Computed values

We ran PBEsol on monoclinic AlGaIn2O6 (space group Cm) ((001) plane strained biaxially by +1%) and found that its theoretical smallest direct gap is 1.514 eV.
When an atomically thin sheet of TiHfN2Cl2 (at the lattice parameters of HfZrN2Cl2) is calculated with PBEsol, the mean distance to the nearest neighbour is 2.255 Å, the height between the outermost atoms is 5.869 Å and the mean distance from the Ti site to its 4 nearest neighbours is 2.064 Å.
When hexagonal WTaSe4 (space group P-6m2) (at the lattice parameters of TaWS4) is calculated with LDA, the density of states within about 0.2 eV of the Fermi level is 0.469 states/eV per atom.
When tetragonal TiSiC2 (space group P-4m2) is calculated with r²SCAN+rVV10, the elastic Debye temperature is 654.1 K.
When LiCo2Ga3O8 (space group Pmna) is calculated with PBE+U, the lattice constant a is 5.789 Å, the lattice constant b is 5.706 Å and the lattice constant c is 8.254 Å.
When orthorhombic Ti3Ba4O10 (space group Cmce) (under an applied pressure of 3 GPa) is calculated with r²SCAN, the lattice constant a is 5.631 Å, the lattice constant b is 5.632 Å, the lattice constant c is 29.11 Å, the density is 6.137 g/cm³, the mean distance to the nearest neighbour is 2.148 Å and the shortest distance from Ba to its first shell of neighbours is 2.728 Å.
When spinel In2ZnO4 (uniaxial strain ∥ [110]: +2%, transverse dimensions constant) is calculated with PBEsol, the mean distance to the nearest neighbour is 2.083 Å, the shortest distance from O to its first shell of neighbours is 2.034 Å and the longest distance from O to its first shell of neighbours is 2.199 Å.
When PbGeC2 (space group P-4m2) is calculated with PBE, the volume is 15.5 Å³ per atom.